Simulation summary

We ran SG4 on monoclinic Ta5W2 (C2/m, no. 12) (-1% (001) biaxial strain) and found that its average DOS within approximately ±0.2 eV of the Fermi level is 0.911 states/eV per atom. We ran GAM on monoclinic ordered In0.6Al0.4P (C2/m, no. 12) (+1.2% (001) biaxial strain) and found that its average DOS within approximately ±0.2 eV of the Fermi level is 0.455 states/eV per atom. We ran LDA on CaAg2S2 (P-3m1) and found that its photon energy at which the absorption coefficient reaches 10 μm⁻¹ is 2.506 eV, its power reflection coefficient at 589 nm is 25.33 %, its refractive index n (λ = 589 nm) is 2.974, its extinction coefficient κ (λ = 589 nm) is 0.373, its refractive index n (λ = 193 nm) is 1.944 and its extinction coefficient κ (λ = 193 nm) is 1.776. We ran PBEsol on triclinic V3Se4 (P-1, no. 2) and found that its lattice constant a is 3.321 Å, its b lattice parameter is 6.068 Å, its cell length c is 6.755 Å, its calculated density is 6.534 g/cm3, its avg. NN distance rNN is 2.454 Å and its shortest Se–X distance (X in the first shell) is 2.411 Å.